First-principles data

[r²SCAN] BaIn2PdSn (I4mm): energy of formation = -0.67 eV/atom
[r2SCAN+U] CrNaO4Ti (Imma): mean electron mass = 2.10 m_e
[r2SCAN+U+rVV10] manganese(II) hexafluoroarsenate (P-1): mean field temperature = 5.3 K, Curie Weiss temperature = -8.7 K
[r²SCAN] FeRh2Zr3 (P4/mmm): permittivity at 633 nm (ε1) = -0.41, permittivity at 633 nm (ε2) = 18